formula  system  functional  remark  energetically favored charge state with the Fermi level at the top of the valence band of amorphous HfO$_2$ [e]  stable charge state with the Fermi level at the conduction band minimum of a-HfO$_2$ [e]
O vacancy with 2 added H atoms near the amorphous HfO$_2$/amorphous SiO$_2$ interface  at a depth of 2.7 Å in amorphous HfO$_2$ from interface 1  HSE06  one site in one model; shallow levels aren't counted; the passivant doesn't stay bonded at the defect  4  -2